Computed values

When AlGa2Ir (P63/mmc) is calculated with r2SCAN meta-GGA, the cell volume per atom is 15.7 Å³/atom. When Mg15SrAs8N24 (P1) (non-spin-polarized) is calculated with r2SCANh, the cell volume per atom is 12.2 Å³/atom.